First-principles data

Q: What does PBE+D3(BJ) give for GaB3N3As (Cm) (remark: doubtful: the gap is so narrow that the bands may be inverted)?
A: The conduction-band effective mass is 0.78 m₀.

Task: estimate the r2SCAN+D3(BJ) result for Ge substituting for Al (next to 8 Al, 1 Nb and 3 Ti) in TiNbAl6 (C2/m) (1 in 18).
Answer: substitution energy 0.13 eV

Q: What does PET-MAD-S 1.6 (machine-learned potential) give for SnPbSSe (R3m)?
A: The formation energy per atom is -0.55 eV atom⁻¹.

Task: estimate the GGA-PBEsol result for a neutral C vacancy in Si₂CGe (P3m1) (under +2% of biaxial strain in the (0001) plane (on the ordered crystal's own axes), 36-atom cell, from the pure elements).
Answer: defect formation energy -1.01 eV

Task: estimate the GGA-PBEsol result for a (0001)-cut slab of Ru (about 9 Å thick, with Mo for the outermost Ru).
Answer: DOS near EF (about ±0.2 eV) 0.889 states/eV per atom

Task: estimate the r²SCAN result for Se-site As in W₂S₃Se (P3m1) (1 in 4) (remark: doubtful: it includes the strain energy of another functional's geometry).
Answer: substitution energy 1.67 eV

Q: What does MACE-MPA-0+D3(BJ) (machine-learned potential) give for MgBaNa₂P₂O₈ (P3̄)?
A: The formation energy per atom is -2.81 eV atom⁻¹.

Task: estimate the GGA-PBE result for Ag substituting for Mg in hcp Mg (P63/mmc) (2.78% Ag).
Answer: DOS near EF (about ±0.4 eV) 0.386 states/eV per atom

Task: estimate the r2SCAN+D3(BJ) result for a two-dimensional (2D) nanosheet of In₂S₃ (R3̄m) (3 layers).
Answer: ionization potential 7.01 eV

Q: What does AM05 give for B substituting for C in Na2PdC2 (P-3m1) (under -1.2% of biaxial strain in the (0001) plane (on the ordered crystal's own axes), 8.33% B)?
A: The net spin magnetic moment per cell is 1 μB and the largest local spin magnetic moment μ_spin is 0.238 μB.

Task: estimate the mBJ result for Si₂TeS₃ (C2).
Answer: conduction-band effective mass 0.63 m₀

Task: estimate the SCAN result for NbO2 (Fddd).
Answer: DOS near EF (about ±0.4 eV) 0.240 states/eV per atom

Task: estimate the GGA-PBE result for a neutral Mg vacancy in MgSiO3 (C2/m) (30-atom cell) (remark: doubtful).
Answer: net spin magnetic moment per cell 1.999 μB

Task: estimate the MEAM (force field) result for CoAl₃ (Pm3̄m).
Answer: V/N 13.8 Å³ per atom

Q: What does r²SCAN give for TiHfS₄(010) (Pc) (12.4 Å film)?
A: The E_surf is 0.88 J/m2.

Task: estimate the PET-OMat-S (machine-learned potential) result for Pt3PdGeSi3 (Pm).
Answer: formation energy per atom -0.59 eV atom⁻¹

Task: estimate the PET-MAD-S 1.6 (machine-learned potential) result for As-site Se (next to 4 Ga) in Ga₂InAs₃ (Cm) (under +0.8% of biaxial strain in the (10-10) plane ({211} on the underlying cubic axes), 1 in 12).
Answer: substitution energy -0.18 eV

Q: What does GGA-PBE give for a two-dimensional (2D) nanosheet of AlPd₄RuI₂ (I4/mmm) (1 layer)?
A: The E_vac − EF is 4.61 eV.

Q: What does GGA-PBE give for TaTiSiGe(100) (Pmn2₁) (3.5 Å film)?
A: The E_vac − EF is 4.04 eV.

Q: What does GGA-PBEsol give for MoW₃Ta₂(010) (Cmm2) (9.1 Å film)?
A: The mean nearest-neighbour (NN) spacing is 2.705 angstrom, the vertical distance between the film's topmost and bottommost nuclei is 6.918 angstrom and the min. internuclear distance is 2.672 angstrom.

Q: What does GGA-PBEsol give for a neutral B interstitial in NaPt3B (P6/mmm) (30-atom cell, from the pure elements)?
A: The defect formation energy is -0.15 eV.

Q: What does HSE06@PBE give for Zn₂SSe(112̄0) (R3m) (3.9 Å film)?
A: The electron affinity (EA) is 2.98 eV.

Task: estimate the HSE06@PBE result for a (100)-cut slab of NaHS (about 11 Å thick (on the ordered crystal's own axes), with Li for the outermost Na).
Answer: electron affinity (EA) 2.28 eV

Q: What does optB88-vdW give for ReMo₂TaS₈ (Imm2)?
A: The formation energy per atom is -1.14 eV atom⁻¹.